Computed values

crystal; system; theory; remark; result
Ru(0001)-p(2×2)-O (θ = 1/4, hcp sites); "surface Ru atom (bonded to O and 9 Ru, and to C and Cr of the adsorbate; 1.0 Å below the adsorbate-free surface's top heavy atom; one of 2 alike) beside reacted Cr(CO)6 (split into C5CrO5 (on Ru) and CO (on Ru)), surface coverage 0.99 nm⁻²"; r2SCAN on r2SCAN+rVV10 geometries; other products may be lower; "Ru Bader charge (ground state) 0.22 e; atoms-in-molecules (AIM) charge on Ru with the core vacancy present and its charge counted -0.09 e"
bare RuAl(110); "surface Ru atom (bonded to 6 Al and 4 Ru, and to C of the adsorbate; 0.1 Å above the adsorbate-free surface's top heavy atom) beside reacted SiMe3(OMe) (split into C3H9OSi (on Al and Ru) and CH3 (on Al and Ru)), coverage 1.00 per nm²"; r2SCAN on r2SCAN+rVV10 geometries; other products may be lower; "Ru Bader charge (ground state) -1.53 e; atoms-in-molecules (AIM) charge on Ru with the core vacancy present and its charge counted -1.40 e"
interstitial Ru in amorphous HfSiO4; charge state q = +2, arithmetic mean over cells; r²SCAN; a learned potential made the glass; "Bader charge of Ru in the initial state of the migration 1.24 e; total magnetic moment in the initial state of migration 2.7 μ_B; Ru nearest-neighbor distance before migration 2.05 Å; distortion energy of the amorphous matrix in the initial state of migration 2.35 eV"